Computed values

1. non-crystalline HfO2 with 6.7 surface OH groups per square nanometer, reaction MeSO3H → O3SMe* + H* (by O-H scission; MeSO3H = methanesulfonic acid), 1.19 nm² cell, gas at 10 Pa: transition-state theory on ωB97M-V//r2SCAN+rVV10 (remark: r2SCAN+rVV10 missed its lab check on sticking probabilities; no saddle was found; one patch of a glass that a learned potential made; the product can fall back, so it assumes a further step that takes 1 s) log10(r_net / s⁻¹) per site at 150 °C, competing reactions neglected 4.4, log10(r_net / s⁻¹) per site at 250 °C, competing reactions neglected 4.4, log10(r_net / s⁻¹) per site at 350 °C, competing reactions neglected 2.8, log10(r_net / s⁻¹) per site at 450 °C, competing reactions neglected 0.5
2. bare W(110) slab, reaction HfCp(NMe2)3 → C11H22HfN3* + H* (by C-H scission; HfCp(NMe2)3 = (cyclopentadienyl)tris(dimethylamido)hafnium) at a full inhibitor layer of butyl(dimethylamino)dimethylsilane (bound by SiMe2(nBu)(NMe2) → SiC8H20N* + ½ H2; 2.0 per nm²), less one molecule per cell,, 1.48 nm² cell, gas at 10 Pa: transition-state theory on r2SCAN+rVV10 (remark: not checked against measurements; assumes that the H is carried off; from a constrained structure, not a true saddle; the top may be a constrained point on the way into the layer; with estimated vibrations) log10(r_net / s⁻¹) per site at 150 °C, competing reactions neglected 3.0, log10(r_net / s⁻¹) per site at 250 °C, competing reactions neglected 1.8, log10(r_net / s⁻¹) per site at 350 °C, competing reactions neglected 1.0
3. amorphous SiO2 with 4.1 OH per nm², reaction [C4H10O3P]* + Ru(PhEt)(Et-chd) → [C4H10O3P]Ru(PhEt)* + Et-chd (Ru(PhEt)(Et-chd) = (1-ethyl-1,4-cyclohexadiene)(ethylbenzene)ruthenium) at a full inhibitor layer of butylphosphonic acid (bound by BuPO3H2 + OH* → PC4H10O3* + H2O; 3.4 per nm²), 1.45 nm² cell, gas at 10 Pa: transition-state theory on optB88-vdW//r2SCAN+rVV10 (remark: not checked against measurements; no saddle was found; one patch of a glass that a learned potential made; the products lie above the transition state; the slab has a lower form; with estimated vibrations) log10(r_net / s⁻¹) per site at 150 °C, competing reactions neglected -26.4, log10(r_net / s⁻¹) per site at 250 °C, competing reactions neglected -20.6, log10(r_net / s⁻¹) per site at 350 °C, competing reactions neglected -16.6
4. non-crystalline Al2O3 with 7.2 surface OH groups per square nanometer, reaction O-H* + WCl5 → O-WCl4* + HCl at a full inhibitor layer of acetic acid (bound by AcOH + OH* → C2H3O2* + H2O; 5.4 per nm²), less one molecule per cell,, 1.11 nm² cell, gas at 10 Pa: transition-state theory on optB88-vdW//r2SCAN+rVV10 (remark: not checked against measurements; from a constrained structure, not a true saddle; one patch of a glass that a learned potential made; the reference layer relaxed to a lower form; the slab has a lower form; with estimated vibrations) log10(r_net / s⁻¹) per site at 250 °C, competing reactions neglected -15.5, log10(r_net / s⁻¹) per site at 400 °C, competing reactions neglected -11.6, log10(r_net / s⁻¹) per site at 550 °C, competing reactions neglected -9.5
5. bare TiN(100), reaction RuO4 → RuO3* + O* at a full inhibitor layer of 1,3-dimethylimidazol-2-ylidene (bound by IMe → C5H7N2* + ½ H2; 3.4 per nm²), less one molecule per cell,, 1.78 nm² cell, gas at 10 Pa: transition-state theory on optB88-vdW//r2SCAN+rVV10 (remark: not checked against measurements; from a constrained structure, not a true saddle; its electronic state is in doubt; other bonds change too; with estimated vibrations) log10(r_net / s⁻¹) per site at 150 °C, competing reactions neglected 4.3, log10(r_net / s⁻¹) per site at 250 °C, competing reactions neglected 4.3, log10(r_net / s⁻¹) per site at 350 °C, competing reactions neglected 4.2
6. bare Ru(0001), reaction [C6H15O3Si]* + HfI4 → I* + [C6H15O3Si]HfI3* at a full inhibitor layer of trimethoxy(propyl)silane (bound by Si(nPr)(OMe)3 → SiC6H15O3* + ½ H2; 1.9 per nm²), 1.57 nm² cell, gas at 10 Pa: transition-state theory on rev-vdW-DF2//r2SCAN+rVV10 (remark: not checked against measurements; from a constrained structure, not a true saddle; other bonds change too; the top may be a constrained point on the way into the layer; with estimated vibrations) log10(r_net / s⁻¹) per site at 150 °C, competing reactions neglected 2.5, log10(r_net / s⁻¹) per site at 250 °C, competing reactions neglected 1.8, log10(r_net / s⁻¹) per site at 350 °C, competing reactions neglected 1.3
7. amorphous Si3N4 with 4.3 NH2 and 4.3 NH per nm², reaction N-H* + MoO2Br2 → N-MoO2Br* + HBr at a full inhibitor layer of acetic acid (bound by AcOH + NH2* → C2H3O2* + NH3; 4.3 per nm²), 1.16 nm² cell, gas at 10 Pa: transition-state theory on HSE06-D3(BJ)//r2SCAN+rVV10 (remark: not checked against measurements; its edge-sharing tetrahedra may be unusually reactive; one patch of a glass that a learned potential made; the slab has a lower form; with estimated vibrations) log10(r_net / s⁻¹) per site at 250 °C, competing reactions neglected -3.8, log10(r_net / s⁻¹) per site at 400 °C, competing reactions neglected -3.1, log10(r_net / s⁻¹) per site at 550 °C, competing reactions neglected -2.6
8. bare Mo(110) slab, reaction Ru(tmm)(CO)3 → C7H5O3Ru* + H* (by C-H scission; Ru(tmm)(CO)3 = tricarbonyl(trimethylenemethane)ruthenium) at a full inhibitor layer of acetylacetone (enol) (bound by Hacac → C5H7O2* + ½ H2; 3.3 per nm²), less one molecule per cell,, 1.54 nm² cell, gas at 10 Pa: transition-state theory on optB88-vdW//r2SCAN+rVV10 (remark: not checked against measurements; assumes that the H is carried off; with estimated vibrations) log10(r_net / s⁻¹) per site at 150 °C, competing reactions neglected -3.7, log10(r_net / s⁻¹) per site at 250 °C, competing reactions neglected -3.6, log10(r_net / s⁻¹) per site at 350 °C, competing reactions neglected -3.5